[SevenNet-0 (machine-learned potential)] Mg3Pt3Zn2 in Immm, +1% biaxial strain in the (001) plane: volume = 15.7 Å³/atom
[DD-r2SCANH] CsScMnI6 in P312, No. 149: computed band gap = 4.31 eV
[LDA] Pt10InPb in Pmmm: density of states within about 0.4 eV of the Fermi level = 0.875 states/eV per atom
[PBEsol] Ce4CuPt3In2 in Amm2, No. 38: volume = 22.0 Å³/atom
[PBEsol] La4AgO7 in C2/m, No. 12: density of states within about 0.4 eV of the Fermi level = 0.057 states/eV per atom
[PBEsol] Co8InSiAl6 in Fmmm, No. 69, ↑↓↑↓ spin stacking of (010) planes: volume = 11.6 Å³/atom
[PBEsol] Pd4Cu3Ge in I4/mmm: density of states within about 0.2 eV of the Fermi level = 0.323 states/eV per atom
[PET-OMat-S (machine-learned potential)] La2AgPtGa4Al8 in I4/mmm (remark: without LO-TO splitting): top optical phonon = 333 cm-1
[N12] Ag2HgGeSe4 in Pmn2_1, No. 31, +1% equibiaxial strain in (001): volume = 26.7 Å³/atom
[r2SCAN+rVV10] C8H6CrS4 in P-1: volume = 14.7 Å³/atom
[Hartree-Fock] MnPb3S2Te2 in R-3m, No. 166: net moment = 0.62 μB/atom
[GAM] TaCo5 in Cmmm, No. 65, ↑↓↑↓ spin stacking of (100) planes: net moment = 0.00 μB/atom
[HSE06] PbSn2ZnSe4 in P2/m, No. 10: computed band gap = 0.00 eV
[r2SCAN+D3(BJ)] Ga2Sc2Se3Te3 in P2/m, No. 10: mean distance from the Sc site to its 6 nearest neighbours = 2.782 Å
[MACE-MPA-0 (machine-learned potential)] Mg2ZrSiO6 in R3, No. 146: shear modulus (Hill average) = 98.03 GPa, Young's modulus (Hill average) = 249.1 GPa, elastic constant C11 = 325.4 GPa, elastic constant C12 = 120.0 GPa, elastic constant C13 = 109.6 GPa, elastic constant C33 = 300.2 GPa
[PBEsol] LaY2Co2B2C3 in I4/mmm, No. 139: density = 6.217 g/cm³, mean distance to the nearest neighbour = 2.024 Å, lattice constant a = 3.540 Å, lattice constant c = 20.99 Å, mean distance from the C site to its first shell of neighbours = 2.314 Å